Formula	System	Functional	Remark	Result
gaseous CH2SH	name: sulfanylmethyl radical	binary-encounter-Bethe (BEB) theory on Hartree-Fock orbitals with an ωB97M-V threshold	-	maximum total electron-impact ionization cross section 6.78 Å²
gaseous Mn(iPr-amd)	name: (N,N'-diisopropylacetamidinato)manganese	binary-encounter-Bethe (BEB) theory on Hartree-Fock orbitals with an ωB97M-V threshold	not checked against measurements; Hartree-Fock's electronic state may differ from DFT's	maximum total electron-impact ionization cross section 27.4 Å²; energy of the electron-impact ionisation cross-section maximum 76 eV
gaseous Ta(OEt)	name: ethoxotantalum	binary-encounter-Bethe (BEB) theory on Hartree-Fock orbitals with an ωB97M-V threshold	not checked against measurements; Hartree-Fock's electronic state may differ from DFT's	maximum total electron-impact ionization cross section 12.6 Å²; energy of the electron-impact ionisation cross-section maximum 67 eV
gaseous IrCp(C4H6)	name: (butadiene)(cyclopentadienyl)iridium	binary-encounter-Bethe (BEB) theory on Hartree-Fock orbitals with an ωB97M-V threshold	not checked against measurements; Hartree-Fock's electronic state may differ from DFT's	maximum total electron-impact ionization cross section 26.5 Å²; energy of the electron-impact ionisation cross-section maximum 74 eV
gaseous SnF(OH)2	name: fluorodihydroxotin	binary-encounter-Bethe (BEB) theory on Hartree-Fock orbitals with an ωB97M-V threshold	not checked against measurements	maximum total electron-impact ionization cross section 7.46 Å²; energy of the electron-impact ionisation cross-section maximum 92 eV
gaseous AlMe2(SiCl3)	name: dimethyl(trichlorosilyl)aluminium	binary-encounter-Bethe (BEB) theory on Hartree-Fock orbitals with an ωB97M-V threshold	not checked against measurements	maximum total electron-impact ionization cross section 20.6 Å²; energy of the electron-impact ionisation cross-section maximum 68 eV
gaseous GaHEt	name: ethylhydridogallium	binary-encounter-Bethe (BEB) theory on Hartree-Fock orbitals with an ωB97M-V threshold	not checked against measurements	maximum total electron-impact ionization cross section 9.47 Å²; energy of the electron-impact ionisation cross-section maximum 69 eV
gaseous PHBr2	name: dibromophosphine	binary-encounter-Bethe (BEB) theory on Hartree-Fock orbitals with an ωB97M-V threshold	not checked against measurements	maximum total electron-impact ionization cross section 11.6 Å²; energy of the electron-impact ionisation cross-section maximum 62 eV
gaseous AuH	name: gold monohydride	binary-encounter-Bethe (BEB) theory on Hartree-Fock orbitals with an ωB97M-V threshold	not checked against measurements; Hartree-Fock's electronic state may differ from DFT's	maximum total electron-impact ionization cross section 6.37 Å²; energy of the electron-impact ionisation cross-section maximum 74 eV
gaseous TaO2Br	name: bromodioxotantalum	binary-encounter-Bethe (BEB) theory on Hartree-Fock orbitals with an ωB97M-V threshold	not checked against measurements; Hartree-Fock's electronic state may differ from DFT's	maximum total electron-impact ionization cross section 10.3 Å²; energy of the electron-impact ionisation cross-section maximum 80 eV
gaseous BiCl2	name: bismuth dichloride	binary-encounter-Bethe (BEB) theory on Hartree-Fock orbitals with an ωB97M-V threshold	not checked against measurements	maximum total electron-impact ionization cross section 10.9 Å²; energy of the electron-impact ionisation cross-section maximum 62 eV
gaseous IrI(CO)	name: carbonyliodoiridium	binary-encounter-Bethe (BEB) theory on Hartree-Fock orbitals with an ωB97M-V threshold	not checked against measurements; Hartree-Fock's electronic state may differ from DFT's; a ground state's spin is unsure	maximum total electron-impact ionization cross section 13.4 Å²; energy of the electron-impact ionisation cross-section maximum 65 eV